* CsLiMoO₄ (cesium lithium molybdate) [I4̄, no. 82]: r²SCAN electron self-trapping energy 1.00 eV, depth of the self-trapped electron's level 2.24 eV, depth of the level of an electron self-trapped on Mo 2.24 eV
* β-magnesium molybdate [C2/m, no. 12]: r²SCAN electron self-trapping energy 0.89 eV, depth of the self-trapped electron's level 2.03 eV, depth of the level of an electron self-trapped on Mo 2.03 eV